| formula | symmetry | case | method | remark | E_surf [J/m^2] |
|---|---|---|---|---|---|
| Pd3Au3Cu2 | Immm | (100) surface, 5.9 Å film | rev-vdW-DF2 | doubtful: it includes the strain energy of another functional's geometry | 1.72 |
| (10-10)-oriented Ti2ZnN MAX phase surface | - | 12.9 Å film | PET-MAD-S 1.6 (machine-learned potential) | - | 2.50 |